diamond-cubic germanium, complex formed by a substitutional N dopant and a Ge vacancy, net spin 1 μB at charge 0 and 0 μB at charge -1 | DFT-HSE06 (remark: the spin is unsure; other motions may carry the capture; depends on the cell's size; such barriers missed their lab check, and real ones can be far lower) | nonradiative electron capture barrier in the Marcus approximation, charge state 0 before capture: 0.46 eV
alpha-Al2O3 [R-3c], interstitial Au, net spin 1 μB at charge +2 and 0 μB at charge +1 | DFT-HSE06 (remark: the same atoms are lower as another defect; it has rearranged away from the named sites; such barriers missed their lab check, and real ones can be far lower) | nonradiative electron capture barrier in the Marcus approximation, charge state +2 before capture: 2.30 eV | Marcus hole-capture barrier, q = +1: 0.31 eV